Crystal	System	Theory	Remark	FS segregation energy with the solute staying at the site exposed by cleavage, substitutional site in bulk W as zero (negative = bound) [eV]
Mo at the Σ5 (210)/[001] symmetric tilt GB in body-centred cubic W	one solute atom per 0.90 nm²	DFT-r2SCAN	not checked against measurements	-0.53